Computed values

r²SCAN predicts that Ca2Rh5Ga2Ge (space group P4/mbm, tetragonal) has an average imaginary part of the interband relative permittivity (800–2500 nm) of 29.
r²SCAN gives Gd2CoSi2 (space group C2/m, monoclinic) a R at λ = 450 nm of 43 %, a R at λ = 550 nm of 46 %, a R at λ = 633 nm of 46 % and a R at λ = 650 nm of 46 %.
r2SCAN+U predicts that MnTaO4 (space group C2/m) has a B/G ratio of 2.68, a longitudinal elastic wave velocity (vl) of 6.37 km/s, a transverse sound velocity of 3.18 km/s, a mean sound velocity vm of 3.57 km/s, a Debye temperature of 454 K and an amorphous limit of the lattice thermal conductivity of 1.3 W/mK.
r²SCAN predicts that Sn-119 Moessbauer spectrometry of Sc2Zn6Sn3 (space group P-62m, hexagonal) has a Sn IS vs. CaSnO3 or SnO2 of 1.81 mm/s, a Mössbauer quadrupole splitting of tin of -0.57 mm/s, a zz component of the Sn electric-field-gradient tensor in its principal axis system of 6.74 ×10²¹ V/m² and an asymmetry parameter of the electric field gradient at Sn of 0.35.
r²SCAN predicts that NiPtZn3 (space group C2/c) has a zz component of the Ni electric-field-gradient tensor in its principal axis system of 2.36 ×10²¹ V/m², an asymmetry parameter of the electric field gradient at Ni of 0.01, a modulus of the nickel nuclear quadrupole coupling e²Qq/h of 9.24 MHz and a Ni NQR frequency ν_NQR (highest line) of 4.62 MHz.
r2SCAN+U gives Gd3U2O10 (space group Cm, monoclinic) an electron m* at 2° relative to the a–b plane normal of 3.7 m_e and an electron effective mass along [010] of 4.3 m_e.
r2SCAN+rVV10 predicts that BaSeS2 (space group P-42_1m, tetragonal) has an electron effective mass mn* (density of states) of 0.78 m_e, a Nc at 300 K of 1.7e+19 per cm³, an energy separation between the two lowest conduction bands of 0.24 eV, an effective hole mass of 1.5 m_e, a DOS effective mass m*_DOS (holes) of 2.1 m_e and a hole effective density of states (Nv) at 300 K of 7.8e+19 per cm³.
r²SCAN predicts that TaCoNi2 (space group Pmmn, orthorhombic) has a zz component of the Ta electric-field-gradient tensor in its principal axis system of 6.67 ×10²¹ V/m², an asymmetry parameter of the electric field gradient at Ta of 0.43, a modulus of the tantalum nuclear quadrupole coupling e²Qq/h of 511 MHz, a Ta NQR frequency ν_NQR (highest line) of 107 MHz, a zz component of the Co electric-field-gradient tensor in its principal axis system of 2.48 ×10²¹ V/m² and an asymmetry parameter of the electric field gradient at Co of 0.17.
r²SCAN gives rock-salt SnAs (space group Fm-3m) a rigidity modulus of 42.8 GPa, an elastic modulus (E) of 107 GPa, a Poisson's ratio (μ) of 0.25, a density of 6.77 g/cm3, a bulk modulus of 72.3 GPa and a universal elastic anisotropy (AU) of 0.58.
r²SCAN predicts that MnCo2 (space group I4/mmm) (remark: metallic, and in good metals electrons carry most of the heat) has a B/G ratio of 1.64, a longitudinal elastic wave velocity (vl) of 6.32 km/s, a transverse sound velocity of 3.66 km/s, a mean sound velocity vm of 4.06 km/s, a Debye temperature of 532 K and an amorphous limit of the lattice thermal conductivity of 1.5 W/mK.
r2SCAN+rVV10 predicts that EuBr3·6H2O (space group P2/c, monoclinic) has a C44 of 5.0 GPa, a C55 of 9.0 GPa, a C66 of 9.8 GPa, a C15 of 2.5 GPa, a C25 of 1.3 GPa and a C35 of -2.3 GPa.
r2SCAN+rVV10 predicts that Rb3La2NdTe6 (space group C2/m, monoclinic) has a valence-band separation Ev1 − Ev2 of 0.00 eV.